Calculated properties

## Fe$_{4}$WV$_{5}$ [#123]
r2SCAN results
remark: doubtful
electronic density of states near the Fermi level (within about 0.2 eV): 0.704 states/eV per atom
spin polarisation near the Fermi level: 16.27 %
largest local magnetic moment (spin contribution): 2.598 μ_B
local orbital moment on the most magnetic species: 0.049 μ_B

## TaCaO$_{3}$ [#140]
SevenNet-0 (machine-learned potential) results
frequency of the highest optical mode at Γ in the computed cell: 701.2 1/cm

## PtFe$_{6}$Ge [#123]
r2SCAN results
electronic density of states near the Fermi level (within about 0.2 eV): 0.554 states/eV per atom
spin polarisation near the Fermi level: -50.66 %
largest local magnetic moment (spin contribution): 2.855 μ_B

## MgZnSe2 [R3m]
LDA results
calculated minimum direct energy gap: 1.596 eV

## CrPt4Ni3 [I4/mmm], -1.2% uniaxial strain along [001]
PBEsol results
energy difference ΔE with respect to the unstrained lattice: 1.224 meV/atom
uniaxial stress (tension positive): -2.345 GPa

## AuTlS$_{2}$ [#63]
TASK results
CBM effective mass: 0.57 m_e

## RuCr$_{4}$ [#87]
OFR2 results
remark: doubtful: it includes the strain energy of another functional's geometry
ΔE$_{f}$: 0.1 eV per atom

## Ni$_{3}$PtFe$_{3}$Mn [#44]
r2SCAN results
electronic density of states near the Fermi level (within about 0.2 eV): 0.672 states/eV per atom
spin polarisation near the Fermi level: -65.78 %
largest local magnetic moment (spin contribution): 3.504 μ_B